Computed values

[DFT-r2SCAN] MgY3Ni8 in Cm, neutral Y-site vacancy (V_{Y}) (next to 3 Mg, 12 Ni and 1 Y), 36-atom simulation cell, with respect to the elemental phases: defect formation energy = 2.21 eV
[DFT-r2SCAN] Y5Zn2Bi in I4/mcm, neutral Y vacancy (12-fold site), 32-atom cell, from the pure elements: defect formation energy = 2.10 eV
[r²SCAN+SOC] Y2CuZnAs2O2 in P-4m2, neutral Cu-on-Y antisite, 32-atom cell, from the pure elements (remark: doubtful: it includes the strain energy of another functional's geometry): defect formation energy = 7.80 eV
[PET-MAD-S 1.6 (machine-learned potential)] Ca2SbAt in R-3m, neutral He at an interstitial site (He_{i}), 28-atom simulation cell, with respect to the elemental phases: defect formation energy = 0.53 eV